DFT results

- gold (Au) (Fm3̄m, no. 225), substitutional Co: RPBE local magnetic moment of the Co defect atom along the cell's 2.02 μB
- titanium trialuminide (Al₃Ti) (I4/mmm, no. 139), Co replacing Al, Al site (2b) in the TiAl3-type structure: DFT-PBEsol local magnetic moment of the Co defect atom along the cell's 1.52 μB
- CoSi (P213), interstitial Co: RPBE local magnetic moment of the Co defect atom along the cell's 0.68 μB
- tantalum disilicide (TaSi₂) (P6₂22, no. 180), Co replacing Si: RPBE (remark: it's magnetic in only some functionals) local magnetic moment of the Co defect atom along the cell's 0.76 μB
- CuAl (C2/m, no. 12), Co replacing Al, 4i Wyckoff site of Al, closest atom Cu at a distance of 2.43 Å, unit cell with β = 125°: RPBE local magnetic moment of the Co defect atom along the cell's 1.34 μB